{"formula": "interstitial H in amorphous In-Hf-Zn oxide (In:Hf:Zn = 3:1:2)", "xc": "HSE06", "remark": "a learned potential made the glass; not checked against measurements; the RPA puts such levels lower in energy", "site-to-site spread (1σ) in the (+1/-1) defect level with only the hydride included in charge state -1 [eV]": 0.19}